downeyite (selenium dioxide)
functional: HSE06 hybrid DFT
computed min. direct gap: 5.34 eV